Calculated properties

Formula, Symmetry, Theory, Result
Au5InTe, P4/mmm, hybrid DFT (HSE06), theoretical energy gap including spin-orbit interaction 0.00 eV
YScGa2, Amm2, DFT (r2SCAN), stiffness matrix element C11 134 GPa; stiffness matrix element C12 56.2 GPa; stiffness matrix element C13 39.0 GPa; stiffness matrix element C22 116 GPa; stiffness matrix element C23 48.5 GPa; stiffness matrix element C33 148 GPa
CsRbBe2As2, Cm, r2SCAN+rVV10, electron effective mass 0.79 m_e
Mg6Au5Zn, Immm, DFT (r2SCAN), worst-axis ρ0λ 11.3 ×10⁻¹⁶ Ω m²